Computed values

Q: What does r²SCAN give for Ta<sub>2</sub>WAu [Cmmm]?
A: The Im ε<sub>inter</sub> at ħω = 0.5 eV is 57, the Im ε<sub>inter</sub> at ħω = 0.75 eV is 49, the Im ε<sub>inter</sub> at ħω = 1 eV is 51, the Im ε<sub>inter</sub> at ħω = 1.25 eV is 37, the Im ε<sub>inter</sub> at ħω = 1.5 eV is 29 and the Im ε<sub>inter</sub> at ħω = 2 eV is 24.

Task: estimate the r²SCAN result for Sr3Cu4Al4 [I-43m].
Answer: Im ε<sub>inter</sub> at ħω = 3 eV 9.4 and Im ε<sub>inter</sub> at ħω = 5 eV 4.4